Simulation summary

We ran PBEsol on the (100) surface plane of lutetium nickel borocarbide [I4/mmm, no. 139] (film thickness 5.1 Å) (remark: doubtful: it includes the strain energy of another functional's geometry) and found that its surface energy is 2.81 J/m2.
We ran LDA on the (110) surface plane of half-Heusler MgCuSn (film thickness 6.5 Å) (remark: doubtful) and found that its density of states within about 0.2 eV of the Fermi level is 0.404 states/eV per atom.
We ran PBE on a neutral C vacancy defect in Ag1 C2 K1 Mo2 [P6̄m2, no. 187] (24-atom host supercell) and found that its density of states within about 0.4 eV of the Fermi level is 0.679 states/eV per atom.
We ran SCAN on a two-dimensional (2D) nanosheet of ordered GeS₀.₅Se₀.₅ and found that its ionization energy is 4.85 eV.
Experiment gives the (110) surface of InSb (F-43m) an ionisation energy of 4.77 eV (single crystal, (110) face, photoelectric threshold). We ran revPBE on the (110) surface plane of zinc-blende indium(III) antimonide [F4̄3m, no. 216] (film thickness 7.0 Å) and found that its ionization energy is 4.52 eV.
We ran PBE+D3(BJ) on a sheet of Bi2Te3 [R-3m] (3 layers) and found that its cleavage energy is 0.46 J/m2.
When a neutral B vacancy defect (site 3 of 3) in Al2 B3 N5 [R3m, no. 160] (relative to the pure elements, supercell of 40 atoms) is calculated with rSCAN (remark: doubtful: it includes the strain energy of another functional's geometry), the defect formation energy is 6.71 eV.
When the (112̄0) surface plane of In1 Pd1 Sn2 [P3̄m1, no. 164] (film thickness 6.7 Å) is calculated with PBEsol, the surface energy is 0.76 J/m2.
We ran optB88-vdW on Ga4AlSb2As3 [Cm] and found that its energy of mixing from Ga4AlSb5 and Ga4AlAs5 in the Imm2 structure is 18.57 meV/atom.
We ran PBEsol on the (100) surface of LaPt2GeSi [P4/nmm] (8.7 Å film) and found that its density of states within about 0.2 eV of the Fermi level is 0.376 states/eV per atom.
When the (100) surface plane of Ge1 Sb1 Ti1 [P4/nmm, no. 129] (film thickness 7.4 Å) is calculated with PBE, the work function is 4.16 eV.
When the (112̄0) surface plane of Co1 Ni1 Si4 [R3̄m, no. 166] (film thickness 5.7 Å) is calculated with PBE, the surface energy is 1.57 J/m2.
We ran PBE on a B-on-C substitution (site 4 of 4) in C4 Si3 V1 [P3m1, no. 156] (site fraction 1/16) and found that its lattice constant a is 3.121 Å, its lattice constant c is 10.37 Å, its mean distance from the doped site to its 4 nearest neighbours is 1.937 Å and its change in volume per atom is 1.365 %.
We ran PBEsol on the (110) surface of VCoSi [F-43m] (7.6 Å film) and found that its calculated band gap is 0.00 eV.
We ran PBE on a sheet of 1T-TiSe2 [P-3m1] (3 layers) and found that its work function is 5.36 eV.
When CoNi3Al4 [Im-3m] is calculated with PBE, the calculated band gap is 0.00 eV.